First-principles data

Crystal; System; Method; Remark; Energy of reaction with all species adsorbed separately [eV]
the reaction Hf(CH3O)(MeCp)2(CH3)(NH3)* → Hf(CH3O)(MeCp)2(NH3)* + CH3* on Hf/N-terminated HfN(100); -; RPBE//rev-vdW-DF2; this method puts whole depositions too far uphill; -0.33
splitting of surface-bound SiH₃SiH₂ into surface-bound SiH₃ and SiH₂ on the Si-terminated (210) face of HfSi (b shortest, a longest); -; rev-vdW-DF2; "not checked against measurements; an adsorbate has partly split"; 0.18
SiBr₂Cl₂* → SiBrCl₂* + Br* elementary reaction on Si-terminated ZrSi₂ ((021) facet, axes c < a < b); -; r2SCAN+rVV10//rev-vdW-DF2; not checked against measurements; -1.94
HCHO* → HCO* + H*, Ir(111), 2.5 Me-amd nm⁻² precoverage; 1.61 nm² cell, Me-amd: N,N'-dimethylacetamidinate; rev-vdW-DF2; not checked against measurements; -0.57